Q: What does RPBE//rev-vdW-DF2 give for the reaction HCOOH* → HCOO* + H* on Ir(111) precovered with 1.2 (EtCp) per nm² (1.61 nm² cell) (remark: any barrier to entering the layer is left out)?
A: The Ea,app (from the gas-phase reactant) is 0.37 eV.

Task: estimate the LAK on r2SCAN geometries result for an O atom (bonded to 1 In, 2 Ga and 1 Zn at 1.89 to 2.27 Å) in amorphous multicomponent oxide with In, Ga and Zn cations in a mole ratio of 2:3:1 (defect-free, quenched sample 8) (remark: such values missed their lab check; a learned potential made the glass).
Answer: NQCC C_Q for ¹⁷O 3.47 MHz

Task: estimate the DFT-HSE06 result for the Al_{Ga}–Li_{Ga} pair in monoclinic gallium oxide (charge -1, spin 1/2, on the Ga site with 4 O at a mean 1.84 Å and the Ga site with 6 O at a mean 2.00 Å, about C1 symmetry, nucleus: Ga with 6 O at 1.84 to 2.15 Å, 4.28 Å from the atom with the most spin) (remark: the isotropic part lacks core polarization).
Answer: ⁶⁹Ga A-tensor eigenvalue of least magnitude -2.71 MHz, middle principal value of A(⁶⁹Ga) by magnitude -3.23 MHz and ⁶⁹Ga A-tensor eigenvalue of largest magnitude -3.47 MHz

Q: What does DFT-PBEsol give for a Co monomer on Nb(100) (remark: the same calculation in r2SCAN+rVV10 missed its lab check on barriers)?
A: The activation energy for adatom hopping along the easiest direction is 0.989 eV and the adatom–surface atom exchange barrier, Eex is 1.289 eV.

Q: What does r2SCAN on r2SCAN+rVV10 geometries give for the reaction Si-C + HBr → Si-Br + H-C of one molecule with one Si-C bond in Si₄₀O₄₀N₁₈C₁₀H₁₄ model of amorphous SiOCN with 11 at.% hydrogen (at one 1.84 Å bond picked as typical, with the attacked Si bonded to 1 O and 3 C, and the leaving C to 2 H and 2 Si at angles of 105°, 109° and 114° to the bond) (remark: not checked against measurements; the glass is a bond-switching model)?
A: The pre-reactive complex energy relative to the separated reactants (free molecule and empty glass) is -0.28 eV.

Task: estimate the PBEsol on HSE06 geometries result for the Zr_{Al}–Hᵢ pair in wurtzite aluminum nitride in P6₃mc, no. 186 (charge +1, spin 1/2, about Cs symmetry, nucleus: Zr with 5 N at 2.04 to 2.90 Å and 1 H at 2.09 Å, part of the defect, 2.09 Å from the atom with the most spin) (remark: this charge is never the stable one; the isotropic part is numerically unsure by about 3 MHz; the isotropic part lacks core polarization).
Answer: isotropic hyperfine parameter a for zirconium-91 12.4 MHz

Task: estimate the DFT-PBEsol result for the band of the N-C stretch of CH3 bonded to N (mixed with the N-C stretch of CH2 bonded to C and N; C-C stretch of CH3 bonded to C; the higher in wavenumber of 2 such; one mode per cell) at the reacting site after the step O-H* + Hf(NEtMe)4 → O-Hf(NEtMe)3* + HNEtMe on Si(100)-(2×1) with coadsorbed OH and H (one pair per dimer, all OH along one edge of the dimer row) (1.2 nm² cell) (remark: the product may have lower forms).
Answer: harmonic vibrational wavenumber ν̃ 1136 1/cm

Task: estimate the optB88-vdW//rev-vdW-DF2 result for RuCl₄ adsorbed on Ru(0001) already carrying 9.8 O adatoms per square nanometre (1.02 nm² cell) (remark: the same calculation in rev-vdW-DF2 missed its lab check on clean surfaces).
Answer: adsorption energy (negative values indicate binding) -2.53 eV

Task: estimate the DFT-r2SCAN result for Na on W's site in amorphous Ni55W45 (mean over sites) (remark: not checked against measurements; a learned potential made the glass; only 1 site gave a value).
Answer: substitutional formation energy referenced to bulk Na and bulk W 2.65 eV

Q: What does rev-vdW-DF2 give for the reaction Rh(acac)(cod)* → Rh(acac)* + cod* on Rh(211) precovered with 11.2 H per nm² (1.78 nm² cell, acac: acetylacetonate, cod: 1,5-cyclooctadiene) (remark: this method missed its lab check on clean surfaces' barriers; a lower path may have been missed; only an estimate, as no saddle converged)?
A: The barrier height from the adsorbed reactant to the transition state is 0.95 eV and the Ea,app (from the gas-phase reactant) is -1.29 eV.

Task: estimate the DFT-r2SCAN result for the Cd_{Ga}–Si_{Ga} pair in wurtzite gallium nitride (charge 0, C1 symmetry, local vibrational mode: the 6th highest of 10 found about its light atoms, mostly of atoms other than the defect's Si, in a phonon gap) (remark: its lab check passed, but had no case like this; the defect has a further local mode, which wasn't calculated).
Answer: ω_harm 516 1/cm

Task: estimate the r2SCAN molecular dynamics result for one impact of a neutral 25 eV Ar atom on SiO₂ (α-cristobalite) (101) with 2.4 (CH3)3SiO– and 2.4 OH per nm² (incident along the normal, aimed at a point 0.1 Å from the highest Si atom, on a line that passes 0.87 Å from H 2.2 Å above the top and 1.28 Å from C 1.2 Å above the top, slab at 0 K, depths below the host's highest atom, negative above it) (remark: the total energy wasn't well conserved; one trajectory, not a mean).
Answer: rise in potential energy 1.2 fs into the simulation 0.00 eV, rise in potential energy 7.1 fs into the simulation 0.07 eV, rise in potential energy 13 fs into the simulation 0.69 eV, rise in potential energy 19 fs into the simulation 2.72 eV, rise in potential energy 26 fs into the simulation 3.47 eV and rise in potential energy 33.1 fs into the simulation 6.21 eV

Q: What does LAK on r2SCAN geometries give for a Zn atom (bonded to 4 O; 3.64 Å from the defect) at an O vacancy (charge +2; the missing O was bonded to 2 Ga and 1 Zn; nearest metals Zn at 2.0 Å, Ga at 2.4 Å, Ga at 3.0 Å, Zn at 3.5 Å and In at 3.6 Å) in amorphous In-Ga-Zn oxide (In:Ga:Zn = 1:4:1) (remark: such values missed their lab check; a learned potential made the glass)?
A: The electric quadrupole interaction constant C_Q(⁶⁷Zn) is 40.6 MHz.

Task: estimate the r2SCAN molecular dynamics result for the recoil ejection of MoF from the surface of F-modified Mo(110) (7.2 F nm⁻² added to the bare surface) (kick along the outward normal to the group MoF as a whole with ligands that it shared with its neighbours, which has 10 Mo-Mo, 1 Mo-F and 2 F-Mo bonds to the surface and whose Mo lies 1.40 Å below the highest atom, 0.84 nm² cell at 0 K, one trajectory after a recoil of 9.206 eV).
Answer: pull-back force on MoF at 14.59 fs 4.63 eV/Å, pull-back force on MoF at 30.01 fs 3.43 eV/Å, pull-back force on MoF at 47.19 fs 2.13 eV/Å, pull-back force on MoF at 65.82 fs 2.25 eV/Å, pull-back force on MoF at 90.7 fs 1.91 eV/Å and pull-back force on MoF at 120.12 fs 1.29 eV/Å

Q: What does DFT-PBEsol give for migration of the S interstitial in 3C-silicon carbide in F-43m, no. 216 (path: the lowest for long-range travel, charge +2) (remark: not checked against measurements)?
A: The migration barrier Em is 2.03 eV, the migration volume (positive if pressure raises the barrier) is -2.8 Å3, the rate of change of the diffusion barrier with equibiaxial tensile strain in the (001) plane, lowest value over orientations is -63 meV/%, the rate of change of the diffusion barrier with equibiaxial tensile strain in the (001) plane, highest value over orientations is 146 meV/%, the minimum strain derivative of the migration barrier over orientations, uniaxial stress along [110] (tensile strain positive) is -95 meV/% and the largest (most positive) strain coefficient of the migration energy among orientations, under uniaxial tension along [110] is 94 meV/%.

Q: What does HISS give for interstitial Ge near the interface of HfO2/SiO2 on Si0.75Ge0.25(001) strained to Si (7.0 Å into the Si0.75Ge0.25 from interface 4, the lower (001) face of Si0.75Ge0.25 against SiO2, bonded to 2 Ge + 4 Si at charge +2, bonded to 3 Si at charge -2) (remark: one site in one model; not converged with the cell's size; the same calculation in HSE06 missed its lab check)?
A: The effective electron correlation energy, U_eff, of the defect in charge state -1 is 0.26 eV.

Task: estimate the r2SCAN ΔSCF on r2SCAN+rVV10 geometries result for a Si atom (bonded to H and 3 Cl, and to O of the surface) of intact adsorbed SiHCl3 on hydroxylated wurtzite ZnO(0001), with 5.6 bridging OH per nm² (coverage 0.92 per nm²) (remark: its lab check passed, but had no case like this; the slab has an unscreened polarization field; the slab's own field lowers the top's lines by roughly 0.2 eV against the substrate's; at best metastable, as a reacted form is lower; a bond of the surface opens).
Answer: binding energy Eb of the silicon 2p3/2 level with respect to the vacuum level of the surface without adsorbates (calibrated to one measured line) 106.15 eV

Q: What does r2SCAN+rVV10 give for ZrCl₄ at the β-Si₃N₄(0001) surface, 6.0 Si–H bonds and 6.0 NH per nm² (coverage 0.67 per nm², intact)?
A: The min. d(Zr–H), adsorbate Zr to surface H is 2.30 Å, the min. d(H···Cl), H-bond with surface N-H as the donor is 2.57 Å and the largest Δr(Zr–Cl) upon adsorption is 0.051 Å.

Task: estimate the transition-state theory on r2SCAN+rVV10 result for the etch step (*Ge)SiCl3 + HF(g) → *GeH + SiCl3F(g) (HF breaking the last Si-Ge back bond) on Ge(111) with a single hydrogen atom chemisorbed on each first-layer germanium atom (1.25 nm² cell) (remark: this method missed its lab check on barriers).
Answer: log₁₀[r(1 Torr, 25 °C)/s⁻¹] for reaction from the gas phase (r per free site) -21.7, log₁₀[r(1 Torr, 250 °C)/s⁻¹] for reaction from the gas phase (r per free site) -11.2, log₁₀[r(1 Torr, 600 °C)/s⁻¹] for reaction from the gas phase (r per free site) -5.5, log₁₀[k(25 °C)/s⁻¹] for reaction from the adsorbed complex -16.1 and log₁₀[k(250 °C)/s⁻¹] for reaction from the adsorbed complex -4.3

Task: estimate the rev-vdW-DF2 result for the band of the Hf-O stretch of O bonded to Hf and two Zn (mixed with the symmetric Zn-O stretch of O bonded to Hf and two Zn; one mode per cell) at the reacting site after the step O-H* + O-HfCl3* → (O)2HfCl2* + HCl (earlier: HfCl4 binds at O-H and loses Cl as HCl) on amorphous InGaZnO₄ with 6.9 OH/nm² (1.2 nm² cell) (remark: one small patch, and a learned potential made the glass; the product may have lower forms).
Answer: d_avg of the bonds involved in the stretching mode 1.946 Å

Q: What does G0W0@ωB97X-D3(BJ)//ωB97X-D3(BJ) give for gaseous OsOCl (name: chlorooxoosmium) (remark: not checked against measurements)?
A: The negative of the energy of occupied level 13 relative to vacuum, counted from the highest, degenerate levels grouped is 30.1 eV.

Q: What does r2SCAN+rVV10//rev-vdW-DF2 give for adsorbed Cu(C₂H₅) → adsorbed Cu(C₂H₄) + adsorbed H on η2-CuAl(001) with Al/Cu termination, lattice axes labelled so that b < c < a (remark: this method puts whole depositions too far uphill)?
A: The ΔrE for separately adsorbed species is 0.37 eV.

Task: estimate the r2SCAN+rVV10 on rescaled r2SCAN geometries result for the V_B–N complex in titanium diboride in P6/mmm, no. 191 (N next to 3 B, including the vacancy's formation, N taken from N2 gas, removed B referred to the pure element) (remark: not checked against measurements).
Answer: solution energy E_sol excluding zero-point energy 2.88 eV and E_sol incl. r2SCAN ZPE 2.88 eV

Q: What does transition-state theory with Eckart tunneling on ωB97M-V//ωB97X-D3(BJ) give for the metathesis reaction AlH(CH₃)₂ + BBr₃ → AlH(CH₃)Br + BBr₂CH₃ in the gas phase (remark: not checked against measurements; overstated, as the saddle lies below the reactants)?
A: The log10 rate constant (cm3 molecule-1 s-1, 100 °C, high-P limit) is -16.2, the log10 rate constant (cm3 molecule-1 s-1, 200 °C, high-P limit) is -15.9, the log10 rate constant (cm3 molecule-1 s-1, 300 °C, high-P limit) is -15.7 and the log10 rate constant (cm3 molecule-1 s-1, 400 °C, high-P limit) is -15.5.

Task: estimate the TASK result for V_O–N complex near the a-ZrO₂/a-SiO₂ interface (0.3 Å into the amorphous ZrO2 from interface 1) (remark: one site in one model; a metastable level in HSE06; the passivant doesn't stay bonded at the defect; includes a wider rearrangement of the stack; an unsure charge correction; the same calculation in HSE06 missed its lab check).
Answer: (+5/+4) charge transition level above the a-ZrO₂ VBM 1.23 eV

Task: estimate the DFT-PBEsol result for H diffusion along the Σ5 (210)[001] symmetric tilt grain boundary in bcc W (remark: the same calculation in r2SCAN missed its lab check).
Answer: interstitial H migration energy along [001] 0.21 eV and interstitial H migration energy along [1-20] 0.80 eV

Q: What does DFT-r2SCAN give for the Zr_{La}–Hᵢ pair in hexagonal lanthanum oxide (charge -2, atom: Zr with 5 O at 2.06 to 2.22 Å, part of the defect)?
A: The Zr Bader charge q (ground state) is 1.99 e.

Q: What does r2SCAN+rVV10 give for a tetragonal PbZr₀.₅Ti₀.₅O₃(001) thin film (space group P4mm) with aluminum (001) top and bottom electrodes shorted together (16 cation planes thick, ending in (Zr,Ti)O2 below and PbO above, ordered alloy, fcc Al strained to fit the film, abrupt single-domain model, polarized away from the top interface, planes counted from the interface that the polarization points away from) (remark: not checked against measurements)?
A: The mean Bader charge per cation in cation plane 1 is 1.27 e, the mean Bader charge per cation in cation plane 2 is 2.44 e, the mean Bader charge per cation in cation plane 3 is 1.40 e, the mean Bader charge per cation in cation plane 4 is 2.46 e, the mean Bader charge per cation in cation plane 5 is 1.40 e and the mean Bader charge per cation in cation plane 6 is 2.46 e.

Q: What does optB86b-vdW on r2SCAN geometries give for vacancy-mediated migration of Cd in zirconium nitride in Fm-3m, no. 225 (on N's site, paired with a vacancy of N, rich limits set by the pure elements or spontaneous vacancies, ignoring other compounds) (remark: the same calculation in r2SCAN missed its lab check; diffusion in real samples may be far faster)?
A: The Zr-rich activation energy for diffusion via equilibrium vacancies is 3.29 eV and the N-rich activation energy for diffusion via equilibrium vacancies is 6.11 eV.

Q: What does ωB97X-D3(BJ) give for the reaction of Hf(NH₂)₃Cl with NH₃ to form Hf(NH₂)₄ and HCl in the gas phase?
A: The d(Hf–N) of the new bond in the first product is 2.05 Å, the BO_Mayer(Hf–N) of the new bond in product 1 is 1.09, the Hirshfeld stockholder charge on the first product's hafnium atom is 0.78 e, the d(H–Cl) of the new bond in the second product is 1.28 Å and the Mayer's bond order for the new hydrogen-chlorine bond in the second-listed product is 0.99.

Q: What does DD-PBE0 on HSE06 geometries give for the point defect Pd_{Ti} in rutile titanium dioxide (charge -1, spin 1/2, about D2h symmetry)?
A: The integrated spin density summed over all O sites is 0.21 electrons, the integrated spin density summed over all Pd sites is 0.58 electrons and the integrated spin density summed over all Ti sites is 0.21 electrons.

Task: estimate the r2SCAN+rVV10 result for cubic rocksalt (B1) AlN with calcium and germanium substituting 4.17% and 4.17% of the cations, respectively (stress-free, one quasi-random Al44Ca2Ge2N48 cell) (remark: the same calculation in HSE06 missed its lab check).
Answer: theoretical energy band gap (counting any defect levels) 3.47 eV